First-principles data

Task: estimate the DFT-r2SCAN result for a-InGaZnO4:O_i (charge -2, as an oxide ion, with O bonded to Ga at 1.86 Å, Ga at 1.92 Å, Zn at 1.94 Å, Zn at 2.50 Å) (remark: a learned potential made the glass).
Answer: highest harmonic wavenumber of the defect's atoms, with the host held 660 cm-1 and Bader charge of that O -1.34 e